Simulation summary

B on Si's site next to Se on Si's site in diamond cubic Si in Fd-3m (in its lowest form at each charge) was studied in hybrid DFT (HSE06), where its transition level above the valence band top at a hydrostatic volume change of -1.5% (+1/0) equals 0.850 eV, its transition level above the valence band top at a hydrostatic volume change of +1.5% (+1/0) equals 0.865 eV, its transition level above the valence band top at -2% biaxial strain in the (001) plane in the most favourable orientation (+1/0) equals 0.729 eV, its transition level above the valence band top at +2% biaxial strain in the (001) plane in the most favourable orientation (+1/0) equals 0.687 eV, its transition level above the valence band top at -1% strain under uniaxial stress along [110] in the most favourable orientation (+1/0) equals 0.777 eV and its transition level above the valence band top at +1% strain under uniaxial stress along [110] in the most favourable orientation (+1/0) equals 0.817 eV.
Hf on Si's site next to Hf on Si's site in β-Si3N4 in P63/m (in its lowest form at each charge) was studied in hybrid DFT (HSE06) (remark: the supercell may bias an open shell's anisotropy; not checked against measurements), where its transition level above the valence band top at a hydrostatic volume change of -1.5% (-1/-2) equals 4.756 eV, its transition level above the valence band top at -2% biaxial strain in the (001) plane (-1/-2) equals 4.765 eV, its transition level above the valence band top at -1% strain under uniaxial stress along [100] in the most favourable orientation (-1/-2) equals 4.772 eV and its transition level above the valence band top at +1% strain under uniaxial stress along [100] in the most favourable orientation (-1/-2) equals 4.782 eV.
Within hybrid DFT (HSE06), Nb on Zr's site next to interstitial H in monoclinic ZrO2 in P21/c (in its lowest form at each charge) (remark: the supercell may bias an open shell's anisotropy; not checked against measurements) is found to have a transition level above the valence band top at a hydrostatic volume change of -1.5% (0/-1) of 4.296 eV, a transition level above the valence band top at a hydrostatic volume change of +1.5% (0/-1) of 4.199 eV, a transition level above the valence band top at -2% biaxial strain in the (001) plane (0/-1) of 4.439 eV, a transition level above the valence band top at +2% biaxial strain in the (001) plane (0/-1) of 4.087 eV, a transition level above the valence band top at -1% strain under uniaxial stress along [100] (0/-1) of 4.299 eV and a transition level above the valence band top at +1% strain under uniaxial stress along [100] (0/-1) of 4.174 eV.
The Ca-vacancy pair (CaGa–VN) in GaN (most stable configuration of each charge state) was studied in hybrid DFT (HSE06) (remark: not checked against measurements), where its transition level above the valence band top at a hydrostatic volume change of -1.5% (+2/+1) equals 0.764 eV, its transition level above the valence band top at a hydrostatic volume change of +1.5% (+2/+1) equals 0.893 eV, its transition level above the valence band top at -2% biaxial strain in the (001) plane (+2/+1) equals 0.622 eV, its transition level above the valence band top at +2% biaxial strain in the (001) plane (+2/+1) equals 0.923 eV, its transition level above the valence band top at -1% strain under uniaxial stress along [100] in the most favourable orientation (+2/+1) equals 0.745 eV and its transition level above the valence band top at +1% strain under uniaxial stress along [100] in the most favourable orientation (+2/+1) equals 0.838 eV.